DFT results

SrPdGe3 in I4mm, #107 | r²SCAN | intraband plasma frequency 5.07 eV | √⟨v_F²⟩ 7.90 ×10⁵ m/s | product of electrical resistivity ρ and carrier mean free path λ 16.1 ×10⁻¹⁶ Ω m² | minimum plasma energy ħω_p 4.16 eV | maximum plasma frequency 5.47 eV | resistivity–mean free path product along the best axis 14.5 ×10⁻¹⁶ Ω m²